First-principles data

r2SCAN meta-GGA run on Fe6Ga in R-3m, (0001) surface finished: WF = 4.4 eV